According to DD-PBE0 on HSE06 geometries, Sn on Ga's site next to interstitial F in wurtzite GaN (P63mc) (charge +1, spin 1/2, about C1 symmetry, nucleus: Ga with 4 N at 1.95 to 1.96 Å, 2.68 Å from the atom with the most spin) (remark: the isotropic part lacks core polarization) has a ⁶⁹Ga isotropic hyperfine coupling of -25.2 MHz and an anisotropic part (A∥ − a_iso)/2 of the ⁶⁹Ga hyperfine interaction of 0.75 MHz.

According to DD-PBE0 on HSE06 geometries, Ta(Ga) in cubic GaAs (charge +1, spin 1/2, about D2d symmetry, nucleus: Ga with 4 As at 2.45 to 2.50 Å, 4.04 Å from the atom with the most spin, mean of 4 alike) (remark: the isotropic part lacks core polarization) has a ⁶⁹Ga isotropic hyperfine coupling of 3.69 MHz and an anisotropic part (A∥ − a_iso)/2 of the ⁶⁹Ga hyperfine interaction of -0.75 MHz.

At the HSE06 level, Al on Ga's site next to Ti on Ga's site in β-Ga2O3 (C2/m) (charge 0, spin 1/2, on the Ga site with 6 O at a mean 2.00 Å and the Ga site with 6 O at a mean 2.00 Å, about C1 symmetry, nucleus: Ga with 4 O at 1.82 to 1.86 Å, 3.33 Å from the atom with the most spin) (remark: rough, as it's sensitive to the k-mesh; the isotropic part lacks core polarization) shows a ⁶⁹Ga isotropic hyperfine coupling of 40.8 MHz and an anisotropic part (A∥ − a_iso)/2 of the ⁶⁹Ga hyperfine interaction of 1.31 MHz.